crystal  symmetry  system  theory  remark  result
amorphous In-Ga-O with In:Ga = 1:1  -  Ga atom (bonded to 5 O; 2.50 Å from the defect) at interstitial H (charge -1; as a hydroxyl; nearest metals Ga at 2.5 Å, Ga at 2.5 Å, Ga at 2.5 Å, In at 2.5 Å and Ga at 3.1 Å)  r2SCAN  not checked against measurements; a learned potential made the glass; metals trap two of the electrons, and in HSE06 such forms are almost never as stable as charge +1; includes a lasting rearrangement of the glass; without the cell's charged background, about 0.2 eV higher per unit of positive charge; with the core hole its sign may differ  initial-state Ga 1s binding-energy shift (relative to its element's mean in the defect-free film) -0.12 eV; initial-state Ga 1s binding-energy shift (relative to the same atom without the defect) 0.15 eV
amorphous Si3N4 with 4.3 NH2 and 4.3 NH per 100 Å² of surface  -  bis(ethylcyclopentadienyl)ruthenium adsorbed on a full inhibitor layer of butyltrihydroxysilane (bound by Si(nBu)(OH)3 + NH2* → SiC4H11O3* + NH3; 3.4 per nm²), 1.16 nm² cell  r2SCAN+rVV10  not checked against measurements; one patch of a glass that a learned potential made; the slab has a lower form  molecular adsorption energy (negative if bound) -0.96 eV
B-decorated (10-12)[1-210] symmetric tilt grain boundary in hcp Ru  -  interstitial, 5.84 solute atoms per nm²  r2SCAN + Landauer transport  this method missed its lab check on pure metals' clean boundaries; the solute changed the boundary's structure; may not be converged  specific resistance added to the clean boundary's 0.018 fΩ m²; specific resistance 0.562 fΩ m²; mean electron reflection probability 49.5 %; Landauer conductance per area 0.8802 ×10¹⁵ S/m²
amorphous InGaZnO4 (cooled at 270 K/ps)  -  O atom (neighbours Zn at 1.96 Å (which has 2 O), Zn at 1.97 Å (4 O), In at 2.16 Å (6 O), In at 2.23 Å (5 O); 3.18 Å from the defect) at interstitial H (charge -1; as H on metal; nearest metals Zn at 1.6 Å, Ga at 2.4 Å, Ga at 2.6 Å, Zn at 3.3 Å and Zn at 3.4 Å)  HSE06 ΔSCF on r2SCAN geometries  not checked against measurements; a learned potential made the glass; usually not the lowest form at this charge; includes a lasting rearrangement of the glass; without the cell's charged background, about 0.2 eV higher per unit of positive charge  core-level O 1s binding-energy shift (relative to its element's mean in the defect-free film) 0.15 eV
SiC  P63mc  P on Si's site at the single Shockley stacking fault (3,1) on (0001), 4H polytype, Zhdanov numbers counted towards the Si face, charge +1  r2SCAN (VASP)  -  Bader charge of P (on the site nearest the fault plane) 2.1 e; shortest P-C distance (on the site nearest the fault plane) 1.819 Å; displacement of P off its site (on the site nearest the fault plane) 0.00 Å; Bader charge of P (far from the fault) 2.1 e; shortest P-C distance (far from the fault) 1.817 Å; displacement of P off its site (far from the fault) 0.00 Å
elementary step CHNH2* → CNH2* + H* at the Al/Ni-terminated (110) surface of NiAl  -  -  rev-vdW-DF2  this method missed its lab check  activation barrier from the adsorbed reactant 0.91 eV
CH2C(CH2)O(ads) → CH2C(CH)O(ads) + H(ads) on the Pt(111) surface  -  -  harmonic transition-state theory on optB88-vdW//rev-vdW-DF2  the same calculation in rev-vdW-DF2 missed its lab check on barriers  log10 of the forward rate constant in s⁻¹ (200 °C) 3.6; log10 of the forward rate constant in s⁻¹ (300 °C) 5.4; log10 of the forward rate constant in s⁻¹ (400 °C) 6.6; log10 of the backward rate constant in s⁻¹ (300 °C, per site at unit coverages) 7.0
Ni4YB  No. 191  averaged over orientations, single crystal with fully diffuse surfaces  RPBE + a Boltzmann size-effect model  not checked against measurements; its bulk resistivity comes from a calculation that missed its lab check  square-wire resistivity at 295 K (5 nm wide) 66.9 μΩ cm; square-wire resistivity at 295 K (10 nm wide) 44.7 μΩ cm; square-wire resistivity at 295 K (20 nm wide) 33.5 μΩ cm; square-wire resistivity at 295 K (50 nm wide) 26.9 μΩ cm
Lu/Nb co-substituted Pca2₁ HfO2 (Lu on 3.12% of cation sites, Nb on 3.12% of cation sites)  -  stress-free, one quasi-random Hf30LuNbO64 cell, uniform polarization reversal through the tetragonal structure  LDA  not checked against measurements  switching barrier 72.9 meV per formula unit; energy of the reversed state relative to the start, with the dopants left in place -0.9 meV per formula unit; spontaneous polarization (half the charge switched along c) 56.9 μC/cm²
dissociative ionization of gaseous Ni(CO)2(OH2) to Ni(CO)2⁺ + H2O + 2e⁻ by electron impact  -  -  B2GP-PLYP-D3(BJ)//ωB97X-D3(BJ)  not checked against measurements; the double hybrid and the other functionals disagree  thermochemical threshold energy at 0 K 9.78 eV
zinc blende boron phosphide  No. 216  Ti on the B site (Ti_B)  DD-RSH-CAM  this method missed its lab check on levels  zero phonon line (hole capture at charge 0) 1.18 eV; relaxation energy (hole capture at charge 0) 0.25 eV; mean phonon energy (hole capture at charge 0) 40 meV; lower bound on the Huang Rhys factor (hole capture at charge 0) 6.3; classical barrier to nonradiative capture (hole capture at charge 0) 0.86 eV; emission peak if radiative (hole capture at charge 0) 0.93 eV
reaction Ni(CH2CHCH2)Cp(g) + 2 SiH4(g) → NiSi2(s) + 4 C2H2(g) + 5 H2(g)  -  -  RPBE//rev-vdW-DF2  this method missed its lab check, putting depositions too far uphill  electronic reaction energy 6.56 eV; reaction free energy with each gas at 1 bar (200 °C) 2.03 eV; reaction free energy with each gas at 1 bar (300 °C) 1.21 eV; reaction free energy with each gas at 1 bar (400 °C) 0.38 eV
one In atom on free-standing pristine monolayer GaS  -  at the transition state for passing through  r2SCAN+rVV10  -  distance from the sheet's mid-plane 0.00 Å; Bader charge of In 0.46 e; Hirshfeld moment of In 0.25 μB; net spin moment 1 μB; shortest In-S distance 2.57 Å; shortest In-Ga distance 2.65 Å
the gas-phase dissociation GeMe2(vinyl)⁺ → GeMe2⁺ + C2H3  -  -  ωB97M-V//ωB97X-D3(BJ)  not checked against measurements  dissociation energy at 0 K 4.06 eV
amorphous SrTiO3  -  reaction Sr-O + H2O → Sr-OH + H-O of one molecule with one Sr-O bond, at one 2.65 Å bond picked as typical, with the attacked Sr bonded to 7 O, and the leaving O to 1 Ti and 3 Sr at angles of 101°, 116° and 125° to the bond  r2SCAN+rVV10  barely checked against measurements; a learned potential made the glass; other bonds change too; probably about 0.2 eV too low, to judge by coupled cluster on molecules; the search is unsure in glasses with a metal; next to no barrier is left with zero-point energy; a higher saddle may lie on the way  activation barrier (from the molecule's lowest state beside the bond) 0.02 eV
In-Ga-Zn oxide (amorphous, 4:2:3 metal atomic ratio)  -  O atom (bonded to 2 In and 1 Ga; to 1 In and 1 Ga without the defect; 3.77 Å from the defect) at an O vacancy holding two H (charge +2; as one H on metal and a hydroxyl; the missing O was bonded to 3 In and 1 Zn; nearest metals In at 2.0 Å, Zn at 2.1 Å, In at 2.3 Å, In at 2.7 Å and Ga at 3.1 Å)  r2SCAN  such values missed their lab check; a learned potential made the glass  quadrupole coupling C_Q of ¹⁷O 5.83 MHz; field-gradient asymmetry η 0.37